Simulation summary

## Cs3Pb2Br9 (P-3m1)
r²SCAN+rVV10 results
solar-weighted absorptance of an optically thick sample: 83 %
daylight transmittance of a 10 nm film: 89 %
width of the hyperbolic frequency range: 0.00 eV
average interband ε₂ between 800 and 2500 nm: 3.8